Simulation summary

Compound, Space group, System, Method, Strain energy per atom [meV/atom], τ [GPa]
CdZnSn2O6, R3, +3% shear strain between [11-20] and [0001], MACE-MPA-0 (machine-learned potential), 0.627, 0.528